First-principles data

Cu2ZnSiO4 (space group C2/m), (010) facet, 4.2 Å thick by r²SCAN+rVV10 -> calculated band gap E_g 0.69 eV
SrInGaO4 (space group Imma) by r²SCANh -> calculated band gap E_g 3.21 eV
CaIrSn, (100)-oriented film, ~11 Å thick, indexed on the ordered crystal's axes, outermost Ca replaced by Sr by r²SCAN -> calculated band gap E_g 0.00 eV
ScZr2Fe (space group Pnma), (100) facet, 9.4 Å thick by HSE03 -> calculated band gap E_g 0.00 eV